Simulation summary

Formula, Symmetry, Case, Method, Mean Fermi velocity vF [×10⁵ m/s]
LaNiSn, Pnma, "crystal structure from r²SCAN, cell edges b, c, a in order of increasing length", r2SCAN, 3.24